Calculated properties

Ag diffusion along the coincident-site Cu(111)/TaN(0001) heterointerface (N-terminated, WC-type TaN), lattices matched 4:3 by surface cells, in-plane rotation 30°, TaN lattice strained to fit by -0.6% and -0.6% by PBEsol (remark: the same calculation in r2SCAN missed its lab check; an idealized interface) → Q along [-101] (formation + migration) 1.36 eV, Q along [1-21] (formation + migration) 1.36 eV, activation energy in the easiest direction minus the bulk value -0.56 eV, Qgb,min − Q_bulk + E_seg -0.62 eV